Simulation summary

Crystal & Space group & Method & Remark & Calculated E$_g$(surface, semilocal) [eV] \\
\hline
In2Si2O7 & C2/m & a search for surface states (r2SCAN) & - & 3.00 \\
ordered In$_{0.5}$Al$_{0.5}$P & P-4m2, No. 115 & a search for surface states (r2SCAN) & may differ on a face or cut of like energy & 1.25 \\